## monoclinic Fe$_3$Pt$_6$Ni$_2$Ag [C2/m, #12], (010) in-plane biaxial strain of +1.2%
SevenNet-0 (machine-learned potential) results
energy relative to the unstrained cell: 3.596 meV/atom
mean in-plane stress, positive in tension: 3.408 GPa

## Ba8NBi4F [C2/m], +0.5% uniaxial strain along [001]
DFT (LDA) results
energy relative to the unstrained cell: 0.175 meV/atom
uniaxial stress, positive in tension: 0.317 GPa